| Crystal | Symmetry | Functional | Remark | Highest optical phonon frequency at Γ [cm-1] |
|---|---|---|---|---|
| Rb2NaNbSe4 | I-42m | SevenNet-0 (machine-learned potential) | without LO-TO splitting | 291 |